r²SCAN+rVV10 predicts that an O atom (bonded to H and C, and to Zr of the surface; donating an H bond to O) of intact adsorbed MeOH on bare monoclinic ZrO2(-111) (coverage 0.75 per nm²) has an O-H bond distance of 1.04 Å, an O-C bond distance of 1.43 Å, a length of the O-Zr bond to the substrate of 2.26 Å, a d(H···O) of the donated H-bond of 1.50 Å and a height above the topmost non-hydrogen atom of the adsorbate-free surface of 0.7 Å.
r²SCAN+rVV10 gives a surface O atom (bonded to H, and to Sn of the adsorbate; 3.2 Å above the adsorbate-free surface's top heavy atom) beside reacted SnF4 (split into F3HOSn (with OH from the slab, on O) and F (on Al)) on hydroxylated α-Al<sub>2</sub>O<sub>3</sub>(0001) surface with 15.3 bridging OH groups per nm² (coverage 0.73 per nm²) (remark: other products may be lower) an O-H bond distance of 0.96 Å and a bond length between surface O and adsorbate Sn of 1.94 Å.
r²SCAN+rVV10 predicts that a surface O atom (bonded to H and 2 Hf; 0.1 Å above the adsorbate-free surface's top heavy atom) beside reacted H2S (split into SH (on Hf) and H (on O)) on pristine (-111) facet of m-HfO<sub>2</sub> (coverage 0.76 per nm²) (remark: other products may be lower) has an O-H bond distance of 0.96 Å, a min. O-Hf bond distance of 2.15 Å and an O-Hf bond length (max) of 2.18 Å.
r²SCAN+rVV10 predicts that a surface O atom (bonded to H and Zn, and to Hf of the adsorbate; donating an H bond to O; 0.5 Å above the adsorbate-free surface's top heavy atom) beside the adsorbed product of the step O-H* + Hf(NMe2)4 → O-Hf(NMe2)3* + HNMe2 on (0001)-oriented wurtzite-phase ZnO, surface-hydroxylated to 5.6 bridging OH groups/nm² (coverage 0.92 per nm²) (remark: the slab has an unscreened polarization field; the product may have lower forms) has an O-H bond distance of 0.99 Å, an O-Zn bond distance of 2.00 Å, a bond length between surface O and adsorbate Hf of 2.06 Å and a d(H···O) of the donated H-bond of 1.73 Å.
r²SCAN+rVV10 predicts that an O atom (bonded to H and C, and to Rh of the surface; donating an H bond to O) of intact adsorbed hexafluoroacetylacetone (enol) on uncovered (111) face of rhodium (coverage 1.01 per nm²) has an O-H bond distance of 1.00 Å, an O-C bond distance of 1.40 Å, a length of the O-Rh bond to the substrate of 2.36 Å, a d(H···O) of the donated H-bond of 1.65 Å and a height above the topmost non-hydrogen atom of the adsorbate-free surface of 2.3 Å.
r²SCAN+rVV10 predicts that a surface O atom (bonded to H and Si, and to Hf of the adsorbate; level with the adsorbate-free surface's top heavy atom) beside intact adsorbed Hf(OEt)4 on hydroxylated α-cristobalite SiO<sub>2</sub>(101) (single silanols, 4.9 OH/nm²) (coverage 0.61 per nm²) (remark: at best metastable, as a reacted form is lower) has an O-H bond distance of 0.97 Å, an O-Si bond distance of 1.65 Å and a bond length between surface O and adsorbate Hf of 2.39 Å.
r²SCAN+rVV10 predicts that an O atom (bonded to H and C; donating an H bond to O) of intact adsorbed acetic acid on Ir(111), with a quarter layer of O in fcc hollows (2×2) (coverage 0.98 per nm²) (remark: at best metastable, as a reacted form is lower) has an O-H bond distance of 1.00 Å, an O-C bond distance of 1.30 Å, a d(H···O) of the donated H-bond of 1.58 Å and a height above the topmost non-hydrogen atom of the adsorbate-free surface of 2.1 Å.
r²SCAN+rVV10 predicts that a surface O atom (bonded to H and 3 Ti; level with the adsorbate-free surface's top heavy atom) beside adsorbed atomic H on (111)-oriented TiN with O on every N site of the next growth layer and H attached to one of every three such O atoms (coverage 1.08 per nm²) (remark: an idealized termination; at best metastable, as a reacted form is lower) has an O-H bond distance of 0.96 Å, a min. O-Ti bond distance of 2.12 Å and an O-Ti bond length (max) of 2.13 Å.
r²SCAN+rVV10 predicts that an O atom (bonded to H and C; donating an H bond to O) of intact adsorbed acetylacetone (enol) on Mo(110), with half a layer of O in threefold hollows (2×1) (coverage 0.89 per nm²) (remark: at best metastable, as a reacted form is lower) has an O-H bond distance of 1.02 Å, an O-C bond distance of 1.30 Å, a d(H···O) of the donated H-bond of 1.51 Å and a height above the topmost non-hydrogen atom of the adsorbate-free surface of 2.2 Å.
r²SCAN+rVV10 gives a surface O atom (bonded to H and Ga, and to Hf of the adsorbate; 0.7 Å below the adsorbate-free surface's top heavy atom) beside intact adsorbed HfCp(NMe2)3 on a-InGaZnO<sub>4</sub> with OH coverage of 6.9 nm⁻² (coverage 0.86 per nm²) (remark: one small patch, and a learned potential made the glass; the surface is metastable, as it has a lower form) an O-H bond distance of 0.96 Å, an O-Ga bond distance of 2.01 Å and a bond length between surface O and adsorbate Hf of 2.13 Å.
r²SCAN+rVV10 gives a surface O atom (bonded to H and Si, and to Hf of the adsorbate; level with the adsorbate-free surface's top heavy atom) beside the adsorbed product of the step O-H* + HfCl4 → O-HfCl3* + HCl on OH/H-terminated Si(100)-(2×1) (one of each per dimer, all OH on the same side of the dimer row) (coverage 0.85 per nm²) (remark: the product may have lower forms) an O-H bond distance of 0.97 Å, an O-Si bond distance of 1.72 Å and a bond length between surface O and adsorbate Hf of 2.44 Å.
r²SCAN+rVV10 predicts that a surface O atom (bonded to H and Si, and to Mo of the adsorbate; 0.1 Å below the adsorbate-free surface's top heavy atom) beside intact adsorbed MoO2Cl2 on (OH + H)/Si<sub>0.5</sub>Ge<sub>0.5</sub>(100) (Si–OH and Ge–H on each dimer, alternate sides of the row) (coverage 0.82 per nm²) (remark: one random arrangement of the alloy; at best metastable, as a reacted form is lower) has an O-H bond distance of 0.97 Å, an O-Si bond distance of 1.72 Å and a bond length between surface O and adsorbate Mo of 2.35 Å.
r²SCAN+rVV10 predicts that an O atom (in OH; bonded to H, and to 3 W of the surface; one of 2 alike) of reacted H2O2 (split into 2 × OH (on W)) on uncovered (110) face of tungsten (coverage 0.88 per nm²) (remark: other products may be lower) has an O-H bond distance of 0.96 Å, a shortest O(adsorbate)–W(surface) bond length of 2.12 Å, a max. O-W bond length (adsorbate-substrate) of 2.25 Å and a height above the topmost non-hydrogen atom of the adsorbate-free surface of 1.4 Å.
r²SCAN+rVV10 predicts that an O atom (bonded to H, and to Ti of the surface) of intact adsorbed OH on clean (001) face of TiSi<sub>2</sub> in the C54 structure (coverage 0.64 per nm²) (remark: the thin slab distorts; the surface is metastable, as it has a lower form) has an O-H bond distance of 0.96 Å, a length of the O-Ti bond to the substrate of 1.82 Å and a height above the topmost non-hydrogen atom of the adsorbate-free surface of 2.0 Å.
r²SCAN+rVV10 gives a surface O atom (bonded to H and 3 Mg, and to Al of the adsorbate; 0.2 Å above the adsorbate-free surface's top heavy atom; one of 3 alike) beside intact adsorbed AlCl3 on hydroxylated MgO(111), with 13.1 bridging OH per nm² (coverage 1.09 per nm²) an O-H bond distance of 0.97 Å, a min. O-Mg bond distance of 2.08 Å, an O-Mg bond length (max) of 2.29 Å and a bond length between surface O and adsorbate Al of 2.00 Å.